DFT results

Task: estimate the r²SCAN result for Hf<sub>6</sub>P<sub>2</sub>N (C2/m, no. 12).
Answer: mean Bader basin volume (Hf) 16.5 Å³, mean Bader basin volume (P) 21.1 Å³ and mean Bader basin volume (N) 11.8 Å³

Task: estimate the r2SCAN shifted to the HSE06 gap result for ScGa7N8 (Cm).
Answer: refractive index at 589 nm (perpendicular to the ab plane) 2.33, refractive index at 589 nm (along b) 2.34 and refractive index at 589 nm (along a) 2.35

Task: estimate the r²SCAN result for Sc<sub>4</sub>Rh<sub>5</sub>Zn (P4/mmm, no. 123).
Answer: wavelength (dip in reflectance) 400 nm and reflectance (dip in reflectance) 34 %

Task: estimate the r²SCAN result for β-tantalum oxynitride.
Answer: mean Bader charge (Ta) 2.84 e, mean Bader charge (O) -1.26 e and mean Bader charge (N) -1.58 e

Task: estimate the r2SCAN+rVV10 result for Ta<sub>3</sub>TeI<sub>7</sub> (P6<sub>3</sub>mc, no. 186).
Answer: energy of formation -0.55 eV/atom

Task: estimate the r2SCAN+U result for Li3MnFe2(BO3)3 (P1).
Answer: nearest neighbours (B–O) 1.37 Å, nearest neighbours (Li–O) 1.93 Å, nearest neighbours (Fe–O) 2.01 Å and nearest neighbours (Mn–O) 2.06 Å

Q: What does r2SCAN+rVV10 give for RbYMnSe<sub>3</sub> (Cmcm, no. 63)?
A: The electron mass (along c) is 1.9 m_e, the electron mass (along a) is 2.0 m_e and the electron mass (along b) is 19 m_e.

Q: What does r²SCAN give for CrMn2Pd9 (P4/mmm)?
A: The quadrupole coupling size (Mn) is 0.480 MHz and the highest NQR line (Mn) is 0.144 MHz.

Q: What does r2SCAN+U give for NaNi<sub>3</sub>O<sub>6</sub> (C2/m, no. 12)?
A: The electron mass (at 5° from a) is 1.6 m_e, the electron mass (along b) is 2.4 m_e and the electron mass (at 5° from the normal to the ab plane) is 3.7 m_e.

Q: What does HSE give for C<sub>12</sub>H<sub>13</sub>NO<sub>3</sub> (P2<sub>1</sub>, no. 4)?
A: The calculated least direct gap is 4.29 eV and the calculated band gap with spin-orbit coupling is 4.27 eV.

Q: What does r2SCAN+U give for ZnNiAl<sub>4</sub>O<sub>8</sub> (R3m, no. 160)?
A: The gap slope with pressure is -2.2 meV/GPa, the calculated gap slope with log volume is 0.47 eV, the calculated least direct gap slope with log volume is 0.37 eV, the log moment slope with log volume is 0.01 and the hydrostatic bulk modulus is 212 GPa.

Q: What does r²SCAN give for Ba<sub>2</sub>PdZn<sub>6</sub>Al (R-3m, no. 166)?
A: The permittivity at 633 nm (ε1) is -6.8 and the permittivity at 633 nm (ε2) is 17.